Calculated properties

| Crystal | Space group | Case | Theory | Remark | Photon energy at which absorption reaches 1 per μm [eV] |
|---|---|---|---|---|---|
| rhombohedral ZnAlSbTe | R3m | - | r2SCAN+rVV10 with independent particles and HSE06's gap, where absorption reaches 1 per μm | 0.30 eV above the gap | 2.36 |
| mullite-type Bi2Ga4O9 | - | gap: own, wavelength: 580, thickness: 500 | r2SCAN with independent particles and r2SCANh's gap, where absorption reaches 1 per μm | by direct transitions alone, 0.28 eV above the indirect gap | 4.47 |
| tetradymite-type Sb2Te2Se | - | - | an independent-particle absorption spectrum (r2SCAN+rVV10, shifted to G0W0's gap) | 0.36 eV above the gap | 0.74 |
| rhombohedral YAlCO | R-3m | - | r2SCAN with independent particles and HSE06's gap, where absorption reaches 1 per μm | by direct transitions alone, 0.82 eV above the indirect gap | 2.24 |
| orthorhombic ScAl3N4 | Amm2 | - | r2SCAN with independent particles and HSE06's gap, where absorption reaches 1 per μm | by direct transitions alone, 0.64 eV above the indirect gap | 4.79 |
| α-Cu3V2O8 | P-1 | - | r2SCAN+U with independent particles and r2SCAN+U's gap, where absorption reaches 1 per μm | - | 1.86 |
| MgNi4O8 | R-3m | gap: HSE06, wavelength: 589, thickness: 500 | r2SCAN+U with independent particles and HSE06's gap, where absorption reaches 1 per μm | 0.57 eV above the gap | 2.51 |
| BaSeO4 | Pnma | - | r2SCAN with independent particles and HSE06's gap, where absorption reaches 1 per μm | 0.58 eV above the gap | 6.97 |
| triclinic MoBr2Cl3 | P-1 | - | r2SCAN+U+rVV10 with independent particles and r2SCAN+U+rVV10's gap, where absorption reaches 1 per μm | by direct transitions alone, 0.12 eV above the indirect gap | 0.58 |
| tetragonal MgZn3Te4 | I-42m | gap: own, wavelength: 589, thickness: 500 | r2SCAN with independent particles and r2SCANh's gap, where absorption reaches 1 per μm | - | 2.56 |
| scheelite-type SrMoO4 | I41/a | - | r2SCAN with independent particles and HSE06's gap, where absorption reaches 1 per μm | - | 5.49 |
| monoclinic Cu2ZnIn2S5 | Cm | - | r2SCAN+rVV10 with independent particles and HSE06's gap, where absorption reaches 1 per μm | - | 1.29 |